When Ti₃CoPt₂Ge₃ in R32, no. 155 is calculated with DFT (r2SCAN) (remark: doubtful: a missing or small moment may come from starting with too little spin, or none), the TiPtGe–TiCoGe mixing energy (P6̄m2 endmembers as reference) is -1.912 meV per atom.